Calculated properties

1. ZnIr2Ru3Si4 (space group R-3m), H in an interstitial position: DFT (r2SCAN) (remark: in a cell of 30 atoms) interstitial hydrogen binding energy -1.40 eV, ΔV_rel(H_i) 5.7 Å^3
2. BiNb6Te (space group P4mm), H in an interstitial position: DFT (r2SCAN) (remark: in a cell of 16 atoms) interstitial hydrogen binding energy 0.57 eV, ΔV_rel(H_i) 3.0 Å^3
3. Sc6Ta2C7 (space group P4332), interstitial H: DFT (r2SCAN) interstitial hydrogen binding energy 1.34 eV, ΔV_rel(H_i) -2.9 Å^3, total magnetic moment of the cell with one extra H atom relative to the pristine cell 0.00 μB
4. Pt3AgSn4 (space group P-3m1), interstitial H: DFT (r2SCAN) interstitial hydrogen binding energy -0.46 eV, ΔV_rel(H_i) 4.2 Å^3, total magnetic moment of the cell with one extra H atom relative to the pristine cell 0.00 μB
5. NbTa4C5 (space group P-3m1), H in an interstitial position: DFT (r2SCAN) interstitial hydrogen binding energy -1.02 eV, ΔV_rel(H_i) 2.1 Å^3, total magnetic moment of the cell with one extra H atom relative to the pristine cell 0.00 μB
6. SnRh2Sb2 (space group P63/mmc), H in an interstitial position: r2SCAN+rVV10 interstitial hydrogen binding energy -0.40 eV, ΔV_rel(H_i) 7.3 Å^3, total magnetic moment of the cell with one extra H atom relative to the pristine cell 0.00 μB
7. Ir5Be3Si2 (space group I4/m), interstitial H: DFT (r2SCAN) interstitial hydrogen binding energy -1.52 eV, ΔV_rel(H_i) 3.4 Å^3, total magnetic moment of the cell with one extra H atom relative to the pristine cell 0.00 μB
8. titanite-type CaSi2O5 (space group C2/c), interstitial H: DFT (r2SCAN) interstitial hydrogen binding energy -2.54 eV, ΔV_rel(H_i) 14.9 Å^3, total magnetic moment of the cell with one extra H atom relative to the pristine cell 1 μB